Simulation summary

Compound	Symmetry	Theory	Result
Hf2SiGeO8	I-4m2	SOGGA	arithmetic mean of the Voigt and Reuss shear moduli 100.3 GPa; Hill Young's modulus E$_{H}$ 262.4 GPa; C$_{11}$ 411.6 GPa; C$_{12}$ 82.51 GPa; C$_{13}$ 150.0 GPa; C$_{33}$ 478.2 GPa
In$_{4}$AlN$_{3}$P$_{2}$	R3m	PET-OMat-S (machine-learned potential)	arithmetic mean of the Voigt and Reuss shear moduli 31.86 GPa; Hill Young's modulus E$_{H}$ 85.24 GPa; C$_{11}$ 119.7 GPa; C$_{12}$ 68.42 GPa; C$_{13}$ 58.61 GPa; C$_{33}$ 187.9 GPa
Ni$_{6}$In$_{2}$Sn$_{3}$Sb	Pmm2	PET-OMat-S (machine-learned potential)	arithmetic mean of the Voigt and Reuss shear moduli 51.17 GPa; Hill Young's modulus E$_{H}$ 133.7 GPa; Poisson's ratio ν$_{H}$ in the Hill approximation 0.307; polycrystalline P-wave velocity 4.675 km/s; S-wave velocity of the polycrystalline material 2.468 km/s; Debye temperature Θ$_{D}$ from the average sound velocity 316.7 K
Ga$_{2}$AlBAs$_{4}$	R3m	GGA-PBEsol	arithmetic mean of the Voigt and Reuss shear moduli 46.54 GPa; Hill Young's modulus E$_{H}$ 116.7 GPa; C$_{11}$ 140.0 GPa; C$_{12}$ 47.43 GPa; C$_{13}$ 40.16 GPa; C$_{33}$ 177.6 GPa
HgInTeI	P3m1	HSE06+D3(BJ)	arithmetic mean of the Voigt and Reuss shear moduli 12.97 GPa; Hill Young's modulus E$_{H}$ 33.13 GPa; C$_{11}$ 49.79 GPa; C$_{12}$ 14.39 GPa; C$_{13}$ 15.41 GPa; C$_{33}$ 35.15 GPa
VRu$_{3}$Ge$_{2}$	P4/mmm	PET-OMat-S (machine-learned potential)	arithmetic mean of the Voigt and Reuss shear moduli 77.13 GPa; Hill Young's modulus E$_{H}$ 206.4 GPa; C$_{11}$ 326.1 GPa; C$_{12}$ 135.3 GPa; C$_{13}$ 166.8 GPa; C$_{33}$ 329.5 GPa
In$_{4}$Se$_{3}$S	Pm	PET-MAD-S 1.6+D3(BJ) (machine-learned potential)	arithmetic mean of the Voigt and Reuss shear moduli 15.94 GPa; Hill Young's modulus E$_{H}$ 40.57 GPa; Poisson's ratio ν$_{H}$ in the Hill approximation 0.272
ZrPd$_{3}$Hg$_{4}$	I4/mmm	MACE-MPA-0 (machine-learned potential)	arithmetic mean of the Voigt and Reuss shear moduli 23.99 GPa; Hill Young's modulus E$_{H}$ 66.59 GPa; highest Γ-point phonon frequency of the simulation cell 176.7 cm^-1; Poisson's ratio ν$_{H}$ in the Hill approximation 0.388; polycrystalline P-wave velocity 3.159 km/s; S-wave velocity of the polycrystalline material 1.352 km/s
Co$_{2}$Ni$_{3}$PtCu$_{8}$	C2	MACE-MPA-0 (machine-learned potential)	arithmetic mean of the Voigt and Reuss shear moduli 61.59 GPa; Hill Young's modulus E$_{H}$ 163.3 GPa; highest Γ-point phonon frequency of the simulation cell 246.7 cm^-1; energy relative to the composition-weighted average of CoPt$_{2}$Cu$_{4}$ and CoNi$_{2}$Cu$_{4}$ in their Immm forms 0.363 meV/atom; Poisson's ratio ν$_{H}$ in the Hill approximation 0.326; polycrystalline P-wave velocity 4.901 km/s
Mg2Rh3In	Cmmm	PET-OMat-S (machine-learned potential)	arithmetic mean of the Voigt and Reuss shear moduli 63.75 GPa; Hill Young's modulus E$_{H}$ 163.7 GPa; Poisson's ratio ν$_{H}$ in the Hill approximation 0.284; polycrystalline P-wave velocity 5.054 km/s; S-wave velocity of the polycrystalline material 2.778 km/s; Debye temperature Θ$_{D}$ from the average sound velocity 367.2 K
TiAuTl	F$\bar{4}$3m	HSE	arithmetic mean of the Voigt and Reuss shear moduli 37.22 GPa; Hill Young's modulus E$_{H}$ 100.8 GPa; C$_{11}$ 148.0 GPa; C$_{12}$ 97.99 GPa; C$_{44}$ 48.56 GPa; Poisson's ratio ν$_{H}$ in the Hill approximation 0.354
HfTa$_{2}$Si$_{2}$	P4/mbm	PET-MAD-S 1.6 (machine-learned potential)	arithmetic mean of the Voigt and Reuss shear moduli 113.9 GPa; Hill Young's modulus E$_{H}$ 277.8 GPa; C$_{11}$ 331.4 GPa; C$_{12}$ 82.52 GPa; C$_{13}$ 86.87 GPa; C$_{33}$ 310.9 GPa
FeRu$_{3}$CoNi$_{2}$	Amm2	PET-OMat-S (machine-learned potential)	arithmetic mean of the Voigt and Reuss shear moduli 117.0 GPa; Hill Young's modulus E$_{H}$ 290.1 GPa; highest Γ-point phonon frequency of the simulation cell 261.0 cm^-1; Poisson's ratio ν$_{H}$ in the Hill approximation 0.240; polycrystalline P-wave velocity 5.715 km/s; S-wave velocity of the polycrystalline material 3.343 km/s
In$_{3}$GaAl$_{4}$N$_{6}$P$_{2}$	Cm	PET-OMAD-S (machine-learned potential)	arithmetic mean of the Voigt and Reuss shear moduli 64.49 GPa; Hill Young's modulus E$_{H}$ 166.7 GPa; highest Γ-point phonon frequency of the simulation cell 632.6 cm^-1; energy relative to the composition-weighted average of Ga$_{2}$Al$_{2}$N$_{3}$P and In$_{2}$Al$_{2}$N$_{3}$P in their Cmm2 forms 14.77 meV/atom; Poisson's ratio ν$_{H}$ in the Hill approximation 0.292; theoretical Vickers hardness (H$_{v}$, empirical model) 9.739 GPa
TaTiRu$_{4}$Rh$_{2}$Al$_{4}$	I4mm	MACE-MPA-0 (machine-learned potential)	arithmetic mean of the Voigt and Reuss shear moduli 106.8 GPa; Hill Young's modulus E$_{H}$ 274.4 GPa; highest Γ-point phonon frequency of the simulation cell 346.9 cm^-1; energy relative to the composition-weighted average of TiRu$_{2}$RhAl$_{2}$ and TaRu$_{2}$RhAl$_{2}$ in their P4mm forms -9.057 meV/atom; Poisson's ratio ν$_{H}$ in the Hill approximation 0.285; polycrystalline P-wave velocity 6.203 km/s
CsRbBr$_{2}$F$_{2}$	Cmcm	GGA-PBEsol	arithmetic mean of the Voigt and Reuss shear moduli 7.78 GPa; Hill Young's modulus E$_{H}$ 20.71 GPa; highest Γ-point phonon frequency of the simulation cell 288.1 cm^-1; energy relative to the composition-weighted average of RbBrF and CsBrF in their I4/mmm forms 5.992 meV/atom; Poisson's ratio ν$_{H}$ in the Hill approximation 0.330; polycrystalline P-wave velocity 2.743 km/s